DFT results

crystal & space group & case & method & result \\
\hline
hexagonal GaN & - & complex of B substituting for Ga and Mn substituting for Ga (B_Ga–Mn_Ga), charge state 0, total spin 2, approximate point group C1 & DD-PBE0 on HSE06 geometries & combined contribution of all boron atoms to the net spin magnetisation 0.01 electrons; combined contribution of all gallium atoms to the net spin magnetisation 0.09 electrons; combined contribution of all manganese atoms to the net spin magnetisation 3.79 electrons; combined contribution of all nitrogen atoms to the net spin magnetisation 0.10 electrons \\
BN & F-43m & Co on B's site, charge 0, spin 1, about Cs symmetry & PBEsol on HSE06 geometries & combined contribution of all boron atoms to the net spin magnetisation 0.11 electrons; combined contribution of all cobalt atoms to the net spin magnetisation 1.36 electrons; combined contribution of all nitrogen atoms to the net spin magnetisation 0.53 electrons \\